Calculated properties

At the PBEsol+SOC level, GaBi (Fm-3m) shows an average DOS within approximately ±0.2 eV of the Fermi level of 0.452 states/eV per atom and a mean Fermi velocity ⟨vF⟩ of 12.48 10⁵ m/s.
At the r²SCAN level, rhombohedral Ir4Cu3 (R3) shows an average DOS within approximately ±0.2 eV of the Fermi level of 0.927 states/eV per atom.
At the HSE level, NbO (Pm-3m) (-0.5% uniaxial strain along [111]) shows an average DOS within approximately ±0.2 eV of the Fermi level of 0.233 states/eV per atom, a strain energy Es of 0.357 meV per atom and a tension-positive uniaxial stress of -1.803 GPa.
According to vdW-DF-cx, trigonal YScCu2Ga2 (P-3m1) has an average DOS within approximately ±0.2 eV of the Fermi level of 0.513 states/eV per atom.
According to r²SCAN, tetragonal PtNiCu6 (P4/mmm) has an average DOS within approximately ±0.2 eV of the Fermi level of 0.499 states/eV per atom.
According to PBEsol+U, rhombohedral GdYIr3Ga (R3m) (P = 4 GPa) has an average DOS within approximately ±0.2 eV of the Fermi level of 0.545 states/eV per atom, a near-EF spin polarization of 2.68 % and a maximum site-projected spin moment of 6.918 μ_B.
According to r²SCAN, monoclinic Zn3PdAg (C2/c) (P = 2.5 GPa) has an average DOS within approximately ±0.2 eV of the Fermi level of 0.266 states/eV per atom.
According to GGA-PBEsol, Hf2RuPd (Fm-3m) has an average DOS within approximately ±0.2 eV of the Fermi level of 0.746 states/eV per atom, a mean Fermi velocity ⟨vF⟩ of 4.572 10⁵ m/s, a Voigt–Reuss–Hill shear modulus of 39.34 GPa, a Young's modulus (Voigt–Reuss–Hill average) of 110.4 GPa, an elastic stiffness c11 of 212.4 GPa and an elastic stiffness c12 of 177.9 GPa.
At the DFT-LDA level, trigonal InGaTe (P3m1) (uniaxial strain ε = +2% along [0001]) shows an average DOS within approximately ±0.2 eV of the Fermi level of 0.331 states/eV per atom, a mean Fermi velocity ⟨vF⟩ of 8.271 10⁵ m/s, a strain energy Es of 0.831 meV per atom and a tension-positive uniaxial stress of 0.617 GPa.
At the r2SCAN+D3(BJ)-ATM level, rhombohedral TiF (titanium monofluoride) (R-3m) (P = 6 GPa) shows an average DOS within approximately ±0.2 eV of the Fermi level of 0.305 states/eV per atom and a mean Fermi velocity ⟨vF⟩ of 1.686 10⁵ m/s.
At the SOGGA11 level, hexagonal Pd2Ge (P-62m) shows an average DOS within approximately ±0.2 eV of the Fermi level of 0.262 states/eV per atom.
According to HSE, orthorhombic Sn2GeSi (Pmm2) (-2.25% axial strain along [010] at fixed cross-section) has an average DOS within approximately ±0.2 eV of the Fermi level of 0.017 states/eV per atom.
At the HSE level, orthorhombic TaWMo2N4 (Pmm2) shows an average DOS within approximately ±0.2 eV of the Fermi level of 0.388 states/eV per atom.
At the DFT-LDA level, tetragonal Ca2InGaN2 (P4mm) shows an average DOS within approximately ±0.2 eV of the Fermi level of 0.138 states/eV per atom.
At the DFT-LDA level, orthorhombic HfTi2N2 (Immm) (P = 10 GPa) shows an average DOS within approximately ±0.2 eV of the Fermi level of 0.376 states/eV per atom.
According to GGA-PBEsol, orthorhombic Ge3Pb3C2 (Pmm2) has an average DOS within approximately ±0.2 eV of the Fermi level of 0.299 states/eV per atom.
According to LAK, L12 TiPd3 (uniaxial strain ε = +1.5% along [111]) (remark: doubtful: the average over energy may be far from the value at the Fermi level itself, and can even change the other way) has an average DOS within approximately ±0.2 eV of the Fermi level of 0.636 states/eV per atom and a mean Fermi velocity ⟨vF⟩ of 2.073 10⁵ m/s.
According to AM05, Mo3Rh2Cu3 (Amm2) has an average DOS within approximately ±0.2 eV of the Fermi level of 1.081 states/eV per atom.
At the DFT-LDA level, monoclinic TiSi4C5 (Cm) shows an average DOS within approximately ±0.2 eV of the Fermi level of 0.270 states/eV per atom.
At the WC level, LaCu2Al3 (P6/mmm) shows an average DOS within approximately ±0.2 eV of the Fermi level of 0.313 states/eV per atom.
At the HSE level, PtCuAgSb (F-43m) shows an average DOS within approximately ±0.2 eV of the Fermi level of 0.246 states/eV per atom and a mean Fermi velocity ⟨vF⟩ of 9.427 10⁵ m/s.
At the DFT-LDA level, monoclinic Ti3CuAl2 (Pm) shows an average DOS within approximately ±0.2 eV of the Fermi level of 0.712 states/eV per atom.
According to HISS, tetragonal TaCoGe (P4/nmm) (uniaxial strain ε = +1.5% along [001]) has an average DOS within approximately ±0.2 eV of the Fermi level of 0.275 states/eV per atom, a strain energy Es of 3.387 meV per atom and a tension-positive uniaxial stress of 5.122 GPa.
At the DFT-LDA level, rhombohedral Hf2AsP (R3m) shows an average DOS within approximately ±0.2 eV of the Fermi level of 0.144 states/eV per atom.
At the GGA-PBEsol level, tetragonal YOsGe3 (I4mm) shows an average DOS within approximately ±0.2 eV of the Fermi level of 0.344 states/eV per atom.
According to OFR2, hexagonal TaGe2 (tantalum digermanide) (P6422) (at the lattice parameters of TaSi2) (remark: doubtful) has an average DOS within approximately ±0.2 eV of the Fermi level of 0.338 states/eV per atom.
At the r²SCAN level, tetragonal Pd3Hg (I4/mmm) (at the lattice parameters of Pd3In) shows an average DOS within approximately ±0.2 eV of the Fermi level of 0.885 states/eV per atom and a mean Fermi velocity ⟨vF⟩ of 2.197 10⁵ m/s.
At the r2SCAN+SOC level, tetragonal LaAgSi (I41md) shows an average DOS within approximately ±0.2 eV of the Fermi level of 0.650 states/eV per atom.
According to GGA-PBEsol, orthorhombic Si2CGe (Fmm2) (uniaxial strain ε = -1.6% along [001]) has an average DOS within approximately ±0.2 eV of the Fermi level of 0.063 states/eV per atom, a strain energy Es of 2.076 meV per atom and a tension-positive uniaxial stress of -2.550 GPa.
According to WC, tetragonal Zr2N (I41/amd) (under biaxial strain of +4.5% in the (001) plane) has an average DOS within approximately ±0.2 eV of the Fermi level of 0.580 states/eV per atom.
At the PBEsol+SOC level, MgMoCl6 (R-3) shows an average DOS within approximately ±0.2 eV of the Fermi level of 0.554 states/eV per atom, a maximum site-projected spin moment of 1.622 μ_B and a largest magnitude of the atomic orbital moment μL of 0.098 μ_B.
At the r2SCAN+SOC level, monoclinic VMoSi3Ge (Cm) shows an average DOS within approximately ±0.2 eV of the Fermi level of 0.339 states/eV per atom.